| crystal | symmetry | case | functional | result |
|---|---|---|---|---|
| monoclinic ordered Ga$_{0.75}$Al$_{0.25}$P$_{0.5}$As$_{0.5}$ | Cm, monoclinic | +0.75% [001] uniaxial strain | PBE+D3(BJ) | V/N 21.9 Å³/atom |
| tetragonal Cu-Co-Ni compound Cu$_4$Co$_3$Ni | P4/mmm, tetragonal | - | DFT (PBE) | enthalpy of formation 0.15 eV per atom |